Calculated properties

r²SCAN gives Ag₅CaIn₇ (space group Imm2) a field gradient Vzz (Ca) of 0.14 ×10²¹ V/m², a field gradient's asymmetry (Ca) of 0.99, a quadrupole coupling size (Ca) of 0.136 MHz and a highest NQR line (Ca) of 0.026 MHz. r²SCAN predicts that MgRhZn₄ (space group F-43m) has a states at the Fermi level of 0.35 per eV per atom. r²SCAN gives CuF₅La (space group C2/c) a volume of 16 Å³/atom. r²SCAN predicts that BCa₂GePd₆ (space group R-3m) has a plasma frequency of 3.70 eV, a rms Fermi velocity of 4.95 ×10⁵ m/s, a resistivity times mean free path of 19.6 ×10⁻¹⁶ Ω m², a lowest plasma frequency of 3.19 eV, a highest plasma frequency of 4.55 eV and a resistivity times mean free path along best axis of 13.8 ×10⁻¹⁶ Ω m².